Task: estimate the PBEsol result for HfO2: the (−111) surface of monoclinic HfO2 with 2 F and 2 H added, and 1 O removed, structure 392f44.
Answer: energy difference ΔE with respect to the starting configuration -1.87 eV

Task: estimate the PBEsol result for BN: monolayer hexagonal BN with 1 B, 1 F and 1 O added, and 2 N removed, structure 792fed.
Answer: energy difference ΔE with respect to the starting configuration 0.50 eV